DFT results

Calculations on the Ga vacancy in CsGaSe3 in P2_1/c with r²SCAN+rVV10 with HSE06 band edges (remark: further charges may be stable) yield an emission linewidth at 300 K for electron capture by the 0 charge state of 0.48 eV.
With HSE06, we obtain for the (100) surface of Ba4TiAs4 in P-43n (ending in 4 Ba (out of Ba4As2) over 2 Ba, 2 As, 4 As and 3 Ti, from the bulk band edges) a CBM depth below vacuum of 1.20 eV.